Calculated properties

According to r2SCAN meta-GGA, Ba8PdAu2In (space group #10) has a field gradient Vzz (Pd) of -4.01 ×10²¹ V/m², a field gradient's asymmetry (Pd) of 0.23, a quadrupole coupling size (Pd) of 64.0 MHz, a highest NQR line (Pd) of 19.0 MHz, a field gradient Vzz (In) of 9.04 ×10²¹ V/m² and a field gradient's asymmetry (In) of 0.94.